First-principles data

DFT-r2SCAN gives a Co substitutional on Ni (12-fold site) in InNi$_{5}$P in P4/mmm (1 in 20) a lattice constant a of 3.648 Å, a lattice constant c of 6.378 Å, a mean distance from the doped site to its 12 nearest neighbours of 2.621 Å and a change in volume per atom of -0.072 %. DFT-PBEsol predicts that the neutral Nb vacancy in PdNb$_{3}$ in Pm$\bar{3}$n (32-atom cell) has a density of states within about 0.4 eV of the Fermi level of 1.046 states/eV per atom.